Calculated properties

Crystal & System & Method & Remark & Segregation energy E$_{seg}$ with respect to the middle of the film (negative values favor segregation) [eV per Si] \\
\hline
a free-standing (111) film of 6 cation layers cut from polar orthorhombic (Pca21) Hf0.5Zr0.5O2 & polar axis c, Hf and Zr in alternate planes, 1×2 cell, with 2 × (OH⁻ added on the positive face and H⁺ added on the negative face), doped with 1 Si for Hf per 91 Å² cell, dopants in the outermost cation layer at the polarization's negative face & r2SCAN+rVV10 & this method missed its lab check & -1.662 \\